Calculated properties

Compound, Symmetry, Case, Method, Remark, Result
lutetium stannate, "Fd-3m, No. 227", hydrogen interstitial (H_i), DD-RSH-CAM, -, (+/-) charge transition level above the VBM 4.55 eV; (+/-) charge transition level below the CBM 1.09 eV
LaZnSbO, P4/nmm, Zr on La's site, r2SCAN with HSE06 band edges, -, (+/0) charge transition level above the VBM 0.54 eV; (+/0) charge transition level below the CBM 0.04 eV
4H-stannic sulfide, "P63mc, No. 186", sulfur self-interstitial (S_i), hybrid DFT (HSE06), further charges may be stable, (4+/3+) charge transition level above the VBM 0.65 eV; (4+/3+) charge transition level below the CBM 1.50 eV; (3+/2+) charge transition level above the VBM 0.70 eV; (3+/2+) charge transition level below the CBM 1.45 eV; (2+/0) charge transition level above the VBM 1.13 eV; (2+/0) charge transition level below the CBM 1.02 eV
cubic zirconium tungstate, "P213, No. 198", zirconium-site manganese (MnZr), r2SCAN with HSE06 band edges, further charges may be stable, (+/0) charge transition level above the VBM 0.98 eV; (+/0) charge transition level below the CBM 4.20 eV; (0/-) charge transition level above the VBM 2.82 eV; (0/-) charge transition level below the CBM 2.36 eV; (-/2-) charge transition level above the VBM 3.52 eV; (-/2-) charge transition level below the CBM 1.67 eV
Rh2O3(II)-type diindium trioxide, -, "oxygen-site chlorine (ClO), 8d site (0.15, 0.39, 0.4)", r2SCAN with HSE06 band edges, -, (+/0) charge transition level above the VBM 2.46 eV; (+/0) charge transition level below the CBM 0.01 eV
Mg2CaAs2, "P-3m1, No. 164", arsenic-site selenium (SeAs), r2SCAN with HSE06 band edges, -, (+/0) charge transition level above the VBM 1.88 eV; (+/0) charge transition level below the CBM 0.03 eV
tungstenite (tungsten(IV) sulfide), "P63/mmc, No. 194", hydrogen–rhenium defect pair (H_i–Re_W), DFT (r2SCAN), -, (2+/0) charge transition level above the VBM 0.08 eV
rutile germanium(IV) oxide, -, oxygen-site chlorine (ClO), hybrid DFT (HSE06), further charges may be stable, (+/0) charge transition level above the VBM 3.74 eV; (+/0) charge transition level below the CBM 0.02 eV
InMgYS4, "Imma, No. 74", hydrogen interstitial (H_i), hybrid DFT (HSE06), -, (+/0) charge transition level above the VBM 1.70 eV; (+/0) charge transition level below the CBM 0.02 eV
hexagonal trirubidium antimonide, -, antimony-site selenium (SeSb), r2SCAN+rVV10 with HSE06 band edges, -, (+/0) charge transition level above the VBM 0.63 eV; (+/0) charge transition level below the CBM 0.02 eV
sinoite (disilicon dinitride oxide), -, silicon-site tin (SnSi), r2SCAN with HSE06 band edges, -, (+/0) charge transition level above the VBM 0.41 eV; (+/0) charge transition level below the CBM 6.20 eV; (0/2-) charge transition level above the VBM 4.74 eV; (0/2-) charge transition level below the CBM 1.87 eV
AgSrAsO4, "Cmcm, No. 63", arsenic-site chromium (CrAs), hybrid DFT (HSE06), -, (+/0) charge transition level above the VBM 1.38 eV; (+/0) charge transition level below the CBM 1.75 eV; (0/-) charge transition level above the VBM 2.43 eV; (0/-) charge transition level below the CBM 0.70 eV